Calculated properties

Formula  Symmetry  Case  Method  Mean separation between nearest-neighbor cobalt and manganese atoms [Å]  Mean separation between nearest-neighbor cobalt and tin atoms [Å]  Mean separation between nearest-neighbor nickel and manganese atoms [Å]  Mean separation between nearest-neighbor nickel and tin atoms [Å]
(Co0.75Ni0.25)2MnSn  Fm-3m, cubic  random mixed crystal  r²SCAN  2.59  2.59  2.61  2.61